compound; symmetry; case; theory; remark; defect formation energy [eV]
MgHg4STe4; Imm2; neutral S vacancy, 50-atom cell, from the pure elements; LDA; doubtful: it includes the strain energy of another functional's geometry; 2.22